Simulation summary

At the rev-vdW-DF2 level, Ru_Mo in free-standing monolayer 2H-MoS₂ (remark: such values missed their lab check) shows an acceptor ionization energy (0/−1) of 1.83 eV, a transition level ε(0/−1) measured down from the CBM of -0.11 eV and a CTL (0/-1) w.r.t. vacuum of -4.33 eV.

At the r2SCAN+rVV10 with HSE06 band edges level, Ti(Ga) in GaSb (remark: an unsure finite-size correction; spin-orbit coupling matters here, and is left out; less sure for a partly filled d or f shell; this method missed its lab check) shows a transition level ε(+1/0) measured from the VBM of 0.16 eV, a donor ionization energy (+1/0) of 0.72 eV, an acceptor ionization energy (0/−1) of 0.59 eV and a transition level ε(0/−1) measured down from the CBM of 0.28 eV.